gas-phase dissociation BCl2(OPh) → BCl2 + OPh by B2GP-PLYP-D3(BJ)//ωB97X-D3(BJ) (remark: not checked against measurements; spin-contaminated) → dissociation energy at 0 K 5.09 eV
Cl atom loss from gaseous WHCl3 to form WHCl2 by ωB97M-V//ωB97X-D3(BJ) (remark: not checked against measurements) → dissociation energy at 0 K 4.28 eV
gas-phase dissociation Ir(EtCp)(CO) → Ir(CO) + EtCp by PBE0-D3(BJ)//ωB97X-D3(BJ) (remark: not checked against measurements; a ground state's spin is unsure) → dissociation energy at 0 K 3.24 eV
gas-phase dissociation Hf(MeCp)(NMe2)3 → Hf(NMe2)3 + MeCp by r²SCAN-D4//ωB97X-D3(BJ) (remark: not checked against measurements) → dissociation energy at 0 K 4.04 eV
Cl atom loss from gaseous GaF2Cl to form GaF2 by B2GP-PLYP-D3(BJ)//ωB97X-D3(BJ) (remark: not checked against measurements) → dissociation energy at 0 K 4.09 eV
loss of NH2 from HfCl2(NH2) to give HfCl2 in the gas phase by ωB97M-V//ωB97X-D3(BJ) (remark: not checked against measurements) → dissociation energy at 0 K 4.42 eV
S atom loss from gaseous MoSF4 to form MoF4 by CCSD(T)//ωB97X-D3(BJ) (remark: not checked against measurements; some of this molecule's thresholds have a large triples correction) → dissociation energy at 0 K 3.87 eV
loss of NiPr2 from SiCl3(NiPr2) to give SiCl3 in the gas phase by ωB97M-V//ωB97X-D3(BJ) (remark: not checked against measurements) → dissociation energy at 0 K 4.19 eV
the gas-phase dissociation SiBr(OMe)3 → SiBr(OMe)2 + OCH3 by ωB97M-V//ωB97X-D3(BJ) (remark: not checked against measurements) → dissociation energy at 0 K 5.20 eV
S atom loss from gaseous CrS3 to form CrS2 by ωB97M-V//ωB97X-D3(BJ) (remark: not checked against measurements; unsure, as CCSD(T) disagrees; spin-contaminated) → dissociation energy at 0 K 2.84 eV
F atom loss from gaseous ScF3 to form ScF2 by ωB97M-V//ωB97X-D3(BJ) (remark: not checked against measurements) → dissociation energy at 0 K 6.78 eV
loss of OH from GeH2(OH)2 to give GeH2(OH) in the gas phase by CCSD(T)//ωB97X-D3(BJ) (remark: not checked against measurements) → dissociation energy at 0 K 4.53 eV
loss of SH from Mg(SH)2 to give Mg(SH) in the gas phase by r²SCAN-D4//ωB97X-D3(BJ) (remark: not checked against measurements) → dissociation energy at 0 K 3.45 eV
I atom loss from gaseous CFBrI to form CFBr by B2GP-PLYP-D3(BJ)//ωB97X-D3(BJ) (remark: not checked against measurements) → dissociation energy at 0 K 1.38 eV
gas-phase dissociation GaMe2(dmae) → GaMe2 + dmae, dmae: 2-dimethylaminoethoxo by PBE0-D3(BJ)//ωB97X-D3(BJ) (remark: not checked against measurements) → dissociation energy at 0 K 4.44 eV
gas-phase dissociation HfCl(NMe2)2 → Hf(NMe2)2 + Cl by r²SCAN-D4//ωB97X-D3(BJ) (remark: not checked against measurements) → dissociation energy at 0 K 5.60 eV
loss of OH from Rh(OH)3 to give Rh(OH)2 in the gas phase by PBE0-D3(BJ)//ωB97X-D3(BJ) (remark: not checked against measurements) → dissociation energy at 0 K 2.64 eV
gas-phase dissociation HfH(iPr)3 → HfH(iPr)2 + iPr by PBE0-D3(BJ)//ωB97X-D3(BJ) (remark: not checked against measurements) → dissociation energy at 0 K 3.08 eV
gas-phase dissociation FeCpCl(CO)2 → FeCp(CO)2 + Cl by r²SCAN-D4//ωB97X-D3(BJ) (remark: not checked against measurements) → dissociation energy at 0 K 2.98 eV
I atom loss from gaseous RhOI to form RhO by r²SCAN-D4//ωB97X-D3(BJ) (remark: not checked against measurements) → dissociation energy at 0 K 2.52 eV
the gas-phase dissociation CuCp(PF3) → Cu(PF3) + Cp by ωB97M-V//ωB97X-D3(BJ) (remark: not checked against measurements) → dissociation energy at 0 K 3.85 eV
gas-phase dissociation CNMe → NMe + C, parent molecule: methyl isocyanide by B2GP-PLYP-D3(BJ)//ωB97X-D3(BJ) (remark: not checked against measurements) → dissociation energy at 0 K 8.70 eV
the gas-phase dissociation NiH(acac) → NiH + acac, acac: acetylacetonato by r²SCAN-D4//ωB97X-D3(BJ) (remark: not checked against measurements) → dissociation energy at 0 K 3.85 eV
the gas-phase dissociation FeF3 → FeF2 + F by ωB97M-V//ωB97X-D3(BJ) (remark: not checked against measurements; unsure, as CCSD(T) disagrees) → dissociation energy at 0 K 3.37 eV